Crystal & Space group & Method & E_form [eV atom⁻¹] \\
\hline
BAl3N3Sb & P3m1, trigonal & r²SCAN+rVV10 & -0.78 \\
ordered Cd0.8Zn0.2S & R3m, rhombohedral & PET-MAD-S 1.6 (machine-learned potential) & -0.85 \\